First-principles data

Formula	Symmetry	Case	Theory	Remark	Result
Sc$_2$FeRu$_3$C$_2$P$_2$	Cm	under biaxial strain of +1.6% in the (100) plane	DFT (r2SCAN)	-	maximum first-shell Sc–neighbour separation r$_{max}$ 2.586 angstrom; ε$_{zz}$ (z normal to the (100) plane) -1.540 %
LaScAl$_2$O$_6$	Imm2	under biaxial strain of -0.8% in the (001) plane	DFT (r2SCAN)	-	maximum first-shell Sc–neighbour separation r$_{max}$ 2.177 angstrom; ε$_{zz}$ (z normal to the (001) plane) 0.464 %
Sc$_6$CoNi	Pmmm	-	DFT (PBEsol)	-	maximum first-shell Sc–neighbour separation r$_{max}$ 3.305 angstrom
ScNi$_2$Pt$_2$Au	Imm2	-	DFT (r2SCAN)	-	maximum first-shell Sc–neighbour separation r$_{max}$ 3.137 angstrom
ordered Sc$_{0.6}$In$_{0.4}$N	Immm	under biaxial strain of +3% in the (100) plane	DFT (r2SCAN)	-	maximum first-shell Sc–neighbour separation r$_{max}$ 2.361 angstrom; ε$_{zz}$ (z normal to the (100) plane) -1.343 %
ScAg$_3$As$_2$O$_8$	C2/m	under biaxial strain of +0.8% in the (100) plane	hybrid DFT (HSE06)	-	maximum first-shell Sc–neighbour separation r$_{max}$ 2.136 angstrom; ε$_{zz}$ (z normal to the (100) plane) -0.705 %
ScSb$_3$Se$_4$TeS	Pm	at p = 3 GPa	HSE06+D3	-	maximum first-shell Sc–neighbour separation r$_{max}$ 2.747 angstrom; ΔV/V -8.789 %
Sc$_2$S$_3$	Fddd	under uniaxial strain of -0.8% in the [001] direction	hybrid DFT (HSE06)	-	maximum first-shell Sc–neighbour separation r$_{max}$ 2.607 angstrom; mean lateral strain ε$_{lat}$ 0.187 %
Sc$_4$N$_2$Te$_3$	Pnma	-	hybrid DFT (HSE06)	-	maximum first-shell Sc–neighbour separation r$_{max}$ 2.107 angstrom
Sc2ZrNiCu2Al3	Amm2	+2.25% biaxial strain in the (100) plane	DFT (r2SCAN)	-	maximum first-shell Sc–neighbour separation r$_{max}$ 3.029 angstrom; ε$_{zz}$ (z normal to the (100) plane) -3.520 %
Sc5GaN6	C2/m	+2% biaxial strain in the (001) plane	hybrid DFT (HSE06)	-	maximum first-shell Sc–neighbour separation r$_{max}$ 2.280 angstrom; ε$_{zz}$ (z normal to the (001) plane) -0.817 %
CrB-type ScSi	-	at p = 8 GPa	DFT (r2SCAN)	-	maximum first-shell Sc–neighbour separation r$_{max}$ 2.897 angstrom; ΔV/V -6.356 %
Sc$_6$S$_2$Se$_2$Te$_5$	C2/m	-	HSE06+D3	doubtful: the result may have an error that comes from the set-up or the analysis	maximum first-shell Sc–neighbour separation r$_{max}$ 2.988 angstrom
ScTaC2	Pmmn	-	DFT (r2SCAN)	-	maximum first-shell Sc–neighbour separation r$_{max}$ 2.364 angstrom
ScZr$_5$	Cm	at p = 2 GPa	DFT (r2SCAN)	-	maximum first-shell Sc–neighbour separation r$_{max}$ 3.268 angstrom; ΔV/V -2.179 %
BaScCuSe$_3$	Cmcm	under uniaxial strain of +1.5% in the [100] direction	DFT (r2SCAN)	-	maximum first-shell Sc–neighbour separation r$_{max}$ 2.783 angstrom; mean lateral strain ε$_{lat}$ -0.373 %